Computed values

Q: What does DFT (r2SCAN) give for cubic Nb3Al3N [Fd-3m, no. 227]?
A: The mean Bader basin volume (Nb) is 15.7 Å³, the mean Bader basin volume (Al) is 14.2 Å³ and the mean Bader basin volume (N) is 10.4 Å³.

Task: estimate the DFT (r2SCAN) result for monoclinic Pd8PtZn2 [C2/m, no. 12].
Answer: mean interband ε2 from 800 to 2500 nm 61

Q: What does hybrid DFT (HSE06) give for tetragonal Tl2CdSiTe4 [I-42m, no. 121]?
A: The theoretical least direct gap is 1.06 eV, the theoretical band gap with spin-orbit coupling is 0.83 eV and the theoretical least direct gap with spin-orbit coupling is 0.83 eV.

Q: What does DFT (r2SCAN) give for La2YPdPt2Sn3 [Amm2]?
A: The nearest neighbours (Pd–Sn) is 2.79 Å, the nearest neighbours (Pt–Sn) is 2.85 Å, the nearest neighbours (Y–Pt) is 3.05 Å and the nearest neighbours (La–Pt) is 3.11 Å.

Task: estimate the DFT (r2SCAN) result for monoclinic FeCo6Si3 [P21/m, no. 11].
Answer: mean Bader basin volume (Fe) 10.2 Å³, mean Bader basin volume (Co) 10.9 Å³ and mean Bader basin volume (Si) 10.4 Å³

Task: estimate the DFT (r2SCAN) result for α-PbBiVO5.
Answer: elastic constant (C11) 32.4 GPa, elastic constant (C12) 19.5 GPa, elastic constant (C13) 17.0 GPa, elastic constant (C22) 89.3 GPa, elastic constant (C23) 10.5 GPa and elastic constant (C33) 90.7 GPa

Q: What does DFT (r2SCAN) give for hexagonal Mn3Sn2Ge [P6/mmm, no. 191]?
A: The magnetisation is 0.81 T and the spin polarisation at Fermi level is -26 %.

Q: What does DFT (r2SCAN) give for Ca2GaSn4 [I4/mmm]?
A: The width of hyperbolic range is 0.00 eV and the mean interband ε2 from 800 to 2500 nm is 52.

Task: estimate the r²SCAN+rVV10 result for Sb-121 Mossbauer data on monoclinic AuSb2As2 [C2/m, no. 12].
Answer: isomer shift against InSb (Sb) -2.72 mm/s, quadrupole coupling (Sb) 1.11 mm/s, field gradient Vzz (Sb) -2.53 ×10²¹ V/m² and field gradient's asymmetry (Sb) 0.93

Task: estimate the r²SCAN+rVV10 result for anti-Ruddlesden-Popper Sr4Sb2O [I4/mmm, no. 139].
Answer: electron mass (in the ab plane) 0.19 m_e and electron mass (along c) 0.89 m_e

Task: estimate the DFT (r2SCAN) result for Y4IrInGe4 [C2/m].
Answer: electrons per atom (filled shells, In 5p) 2.1, band centre from the Fermi level (filled shells, In 5p) -3.26 eV, electrons per atom (filled shells, Ge 4s) 1.3, band centre from the Fermi level (filled shells, Ge 4s) -9.14 eV, electrons per atom (filled shells, Ge 4p) 2.9 and band centre from the Fermi level (filled shells, Ge 4p) -3.18 eV

Q: What does DFT (r2SCAN) give for orthorhombic CaPdPtIn5 [Imm2, no. 44]?
A: The quadrupole coupling size (Pd) is 35.6 MHz and the highest NQR line (Pd) is 10.6 MHz.